First-principles data

Task: estimate the LAK on r2SCAN geometries result for an O atom (bonded to 1 In and 2 Ga; 3.49 Å from the defect) (the higher in coupling of 2 such) at interstitial H (charge -1; as a hydroxyl; nearest metals Ga at 2.3 Å, Ga at 2.5 Å, Ga at 2.5 Å, Ga at 2.9 Å and In at 3.3 Å) in amorphous In-Ga-Zn oxide (In:Ga:Zn = 1:4:1) (remark: such values missed their lab check; a learned potential made the glass; metals trap two of the electrons, and in HSE06 such forms are almost never as stable as charge +1; includes a lasting rearrangement of the glass).
Answer: ¹⁷O NMR quadrupolar coupling parameter C_Q 4.87 MHz

Task: estimate the r2SCAN+rVV10 result for the band of the Al-O stretch of OH bonded to Al (mixed with the bend of OH bonded to Al; 3 modes per cell) at the reacting site before the step O-H* + SiMe3(NMe2) → O-SiMe3* + HNMe2 on (10-10) surface of AlN with one OH group bonded to each outermost aluminum and one hydrogen atom to each outermost nitrogen (0.9 nm² cell).
Answer: ω_harm (lowest mode of the band) 760 cm⁻¹ and upper end of the band's harmonic frequency range 787 cm⁻¹

Q: What does r2SCAN on HSE06 geometries give for a substitutional tantalum impurity at the zirconium site adjacent to an oxygen vacancy in monoclinic ZrO2 (space group #14) (charge 0, spin 1/2, on the O site with 4 Zr at a mean 2.21 Å, about C1 symmetry, nucleus: Zr with 7 O at 2.04 to 2.27 Å, 3.58 Å from the atom with the most spin)?
A: The Voronoi spin population of the atom is 0.006 electrons.

Q: What does PBE0-D3(BJ)//ωB97X-D3(BJ) give for the gas-phase abstraction Si(CH3)3(N(CH3)2) + O → Si(CH3)3(N(CH2)(CH3)) + OH?
A: The H(products) − H(reactants) at 298 K is -58.1 kJ/mol.

Q: What does DFT (PBEsol) give for Co substituting for Ni at the Σ5 (210)[001] symmetric tilt grain boundary in CsCl-type NiAl (1.36 solute atoms per nm²) (remark: not checked against measurements; the solute's site lies off the boundary plane)?
A: The segregation energy at the most favorable site relative to the corresponding bulk NiAl site, negative if segregating is 0.03 eV.

Q: What does DFT (PBEsol) give for the band of the bend of OH bonded to two Hf (the 4th highest in wavenumber of 5 such; one mode per cell) at the reacting site after the step O-H* + O-HfCl3* → (O)2HfCl2* + HCl (earlier: HfCl4 binds at O-H and loses Cl as HCl) on a-HfO2 terminated by OH at an areal density of 6.7 nm⁻² (1.2 nm² cell) (remark: not checked against measurements; one small patch, and a learned potential made the glass; the product may have lower forms)?
A: The out-of-plane IR intensity per cell is 7.6 km/mol.

Q: What does HSE06 on r2SCAN geometries give for an H atom (neighbours In at 1.88 Å (which has 5 O), Ga at 2.08 Å (3 O), In at 2.32 Å (3 O); nearest O at 2.72 and 2.74 Å) at an O vacancy holding one H (charge 0; as H on metal; the missing O was bonded to 2 In and 1 Ga; nearest metals In at 2.0 Å, In at 2.1 Å, Ga at 2.2 Å, Ga at 3.4 Å and In at 3.5 Å) in amorphous InGaZnO4 (cooled at 270 K/ps) (remark: not checked against measurements; a learned potential made the glass; the structure isn't a minimum in HSE06; this form is never the stable one in HSE06)?
A: The isotropic part of the ¹H hyperfine tensor is 173 MHz, the ¹H hyperfine interaction along the principal axis of weakest coupling is 166 MHz, the intermediate-magnitude principal value of the ¹H hyperfine tensor is 166 MHz and the largest-magnitude principal value of the ¹H hyperfine tensor is 187 MHz.

Q: What does binary-encounter-Bethe (BEB) theory on G0W0 levels//ωB97X-D3(BJ) give for gaseous Ge(vinyl) (name: vinylgermanium) (remark: not checked against measurements)?
A: The electron impact energy at maximum σ_ion is 58 eV.

Task: estimate the r2SCAN meta-GGA result for Ag_i in amorphous Si2N2O (charge -1, mean over cells' lowest sites) (remark: a learned potential made the glass; the guest binds to a flaw of the glass in some cells).
Answer: electrons lost by Ag according to Bader charge analysis 0.26 e and net spin moment 0.0 μB

Task: estimate the r2SCAN ΔSCF on r2SCAN+rVV10 geometries result for an O atom (bonded to H and C; donating an H bond to O) of intact adsorbed acetic acid on clean (111) surface of Cu2O (coverage 0.81 per nm²) (remark: not checked against measurements; another termination may be more stable; the surface is metastable, as it has a lower form; includes a rearrangement of the slab; less sure, as electrons probably drifted into a level that the hole pulls down).
Answer: binding-energy shift ΔEb of the O 1s photoemission peak, taking O attached to both H and C in gas-phase AcOH as zero -1.56 eV and final-state screening contribution to the O 1s XPS shift with respect to O bonded to H and C in gas-phase AcOH -2.23 eV

Q: What does r2SCAN on HSE06 geometries give for a substitutional silicon impurity at the aluminum site adjacent to a native oxygen interstitial in α-Al2O3 (charge 0, spin 1/2, about C1 symmetry, nucleus: O with 1 Si at 1.70 Å and 3 Al at 1.90 to 2.02 Å, 2.08 Å from the atom with the most spin) (remark: this charge is never the stable one)?
A: The quadrupolar coupling constant χ of oxygen-17 is 2.12 MHz and the Voronoi spin population of the atom is 0.046 electrons.

Q: What does HSE06 hybrid DFT give for the V_Se–Ni_Pt defect complex in free-standing 1L 1T-PtSe2 (remark: depends on the cell's size; a hybrid suits the metal reservoir poorly; a lower bound, as the guest's own compounds aren't counted; not checked against measurements)?
A: The formation energy of the neutral defect, Pt-rich, relative to face-centred cubic Ni is 1.62 eV and the formation energy of the neutral defect, Se-rich, relative to face-centred cubic Ni is 0.85 eV.

Task: estimate the r2SCAN+rVV10 result for the band of the antisymmetric deformation of CH3 bonded to three Ru (2 modes per cell) at the reacting site after the step GaMe3 → GaMe2* + Me* on bare Ru(0001) (1.0 nm² cell) (remark: not checked against measurements; the product may have lower forms).
Answer: out-of-plane IR intensity per cell 0.0 km/mol

Task: estimate the PBEsol on HSE06 geometries result for Mg on Ga's site next to a vacancy of P in zinc-blende GaP (space group F-43m) (charge -1, spin 1/2, about Cs symmetry, nucleus: Ga with 3 P at 2.38 to 2.46 Å, 3.62 Å from the atom with the most spin, mean of 2 alike).
Answer: Voronoi spin population of the atom 0.061 electrons

Q: What does r2SCAN + one-dimensional multiphonon theory with HSE06 coupling give for N on O's site next to interstitial H in β-Ga2O3 (space group C2/m) (on the O site with 3 Ga neighbours at a mean 1.87 Å, net spin 1 μB at charge +1 and 0 μB at charge 0, in a metastable form at charge 0) (remark: one charge is never the lowest (negative U); other routes probably dominate; such values missed their lab check badly, and real capture can be far faster)?
A: The electron capture cross-section σn at 300 K via direct multiphonon emission, defect charge q = +1 before capture is 8.3e-17 cm².

Q: What does PBEsol ΔSCF on r2SCAN+rVV10 geometries give for an O atom (in a molecule with no bond to the surface; bonded to H and C; donating an H bond to O) of intact adsorbed 2,2,6,6-tetramethyl-3,5-heptanedione (enol) on α-cristobalite SiO2(101) surface with 2.4 OSi(CH3)3 and 2.4 OH groups per nm² (coverage 0.61 per nm²) (remark: its lab check passed, but had no case like this; one of several forms of this termination)?
A: The binding energy Eb of the oxygen 1s level with respect to the vacuum level of the surface without adsorbates (calibrated to one measured line) is 538.28 eV and the O 1s chemical shift referenced to the substrate's own O 1s line is 1.06 eV.

Q: What does r2SCAN ΔSCF on r2SCAN+rVV10 geometries give for a surface O atom (bonded to H and Ge, and to Zr of the adsorbate; 0.1 Å above the adsorbate-free surface's top heavy atom) beside reacted ZrCl4 (split into Cl3HOZr (with OH from the slab, on O) and Cl (on Ge)) on OH/H-terminated Ge(100)-(2×1) (one of each per dimer, all OH on the same side of the dimer row) (coverage 0.78 per nm²) (remark: its lab check passed, but had no case like this; other products may be lower)?
A: The binding energy Eb of the oxygen 1s level with respect to the vacuum level of the surface without adsorbates (calibrated to one measured line) is 536.99 eV.

Task: estimate the HSE06-D3(BJ)//r2SCAN+rVV10 result for the etch step (*Si)2(*SiH)SiF + HF(g) + H2O(g) → (*Si)2SiF2 + *SiH2 + H2O(g) (HF breaking the Si-Si dimer bond, with H2O as the proton's relay; doped with As; As in place of a subsurface Si, two bonds from the site) on H-terminated Si(100)-(2×1) (one H per dimer atom) (1.18 nm² cell) (remark: r2SCAN+rVV10 missed its lab check on barriers; a higher saddle may lie on the way; a state is metallic, and so sensitive to the k-mesh; for very heavy doping, and the dopant's effect is uncertain by about 0.1 eV; its electronic state is in doubt; the saddle covers only part of the step).
Answer: forward barrier from the adsorbed state 1.23 eV

Q: What does r2SCAN+rVV10 + transition-state theory with a kT/h prefactor give for an O vacancy adjacent to the Si(001)/SiO2 interface in model 3 (5.7 Å into the amorphous SiO2 from interface 1, total charge 0, reaction: Si-Si + H2O → Si-OH + H-Si) (remark: one path at one site in one model; not checked against measurements)?
A: The base-10 logarithm of the zero-point-corrected forward rate in s⁻¹ at 125 °C is -3.4, the base-10 logarithm of the zero-point-corrected forward rate in s⁻¹ at 400 °C is 3.5, the log10(k_rev/s⁻¹) with zero-point energy correction at 125 °C is -26.3 and the log10(k_rev/s⁻¹) with zero-point energy correction at 400 °C is -10.0.

Task: estimate the r2SCAN molecular dynamics result for the recoil ejection of Ti from the surface of initially bare TiN(100), then modified (added O: 11.2 per nm²) (kick along the outward normal to the Ti atom, which has 1 Ti-N and 4 Ti-O bonds to the surface and lies 0.42 Å below the highest atom, 0.71 nm² cell at 0 K, one trajectory after a recoil of 23.52 eV).
Answer: local magnetic moment in the atomic spheres of the Ti at 5.61 fs 0.00 μB, local magnetic moment in the atomic spheres of the Ti at 11.52 fs 0.67 μB, local magnetic moment in the atomic spheres of the Ti at 16.82 fs 0.92 μB, local magnetic moment in the atomic spheres of the Ti at 24.06 fs 1.53 μB, local magnetic moment in the atomic spheres of the Ti at 32.76 fs 1.86 μB and local magnetic moment in the atomic spheres of the Ti at 41.44 fs 2.08 μB

Q: What does PBEsol + Kubo-Greenwood give for amorphous-phase Ru35W65 (melt-quenched, atoms at rest) (remark: the same calculation in r2SCAN missed its lab check on glasses; one sample is partly crystalline; a learned potential made the glass)?
A: The residual resistivity ρ0 is 119 uOhm cm.

Q: What does PBEsol on rescaled r2SCAN geometries give for an extra Ar atom in amorphous Ti35Al15N50 (mean over cells, without zero-point energy) (remark: not checked against measurements; a cell of the glass isn't fully settled; the settled glass's own saddles weren't calculated, which makes the barrier unsure; an unconverged hop may be higher; for H in metallic glasses such barriers are mostly above the measured ones; a learned potential made the glass)?
A: The solution energy plus diffusion barrier per atom, from Ar gas is 6.89 eV.

Q: What does r2SCAN+rVV10//rev-vdW-DF2 give for the reaction Ni(iPr-amd)2* → Ni(iPr-amd)* + iPr-amd* on Ni/Si-terminated NiSi(111) precovered with 2.6 Si per nm² (1.54 nm² cell, iPr-amd: N,N'-diisopropylacetamidinate) (remark: the same calculation in rev-vdW-DF2 missed its lab check on clean surfaces' barriers; the path may rise further; only an estimate, as no saddle converged)?
A: The ETS − E(gas-phase reactant) is -2.02 eV.

Task: estimate the rev-vdW-DF2 result for the reaction Si2H6* → SiH3SiH2* + H* on Si-terminated tetragonal WSi2(112) precovered with 8.0 Cl per nm² (1.24 nm² cell) (remark: the layer has a lower arrangement that the search missed; the saddle has no imaginary mode on a rigid slab; the surface itself rearranges; may include a further rebuilding of the surface).
Answer: Si-H bond length in the transition state (breaking bond) 1.80 angstrom, net Bader charge on the adsorbate in the activated complex -0.01 e and zero-point energy contribution to the forward activation barrier -0.01 eV